Computed values

* a Si dangling bond (backed by three N) with P in place of the Si near the interface of SiO2 on Si3N4, 6.8 Å into the amorphous Si3N4 from interface 1: TASK (remark: one site in one model; a metastable level in HSE06; the same calculation in HSE06 missed its lab check) (+2/+1) charge transition level above the VBM of amorphous Si3N4 1.56 eV, (0/-1) charge transition level above the VBM of amorphous Si3N4 3.06 eV, (-1/-2) charge transition level above the VBM of amorphous Si3N4 2.50 eV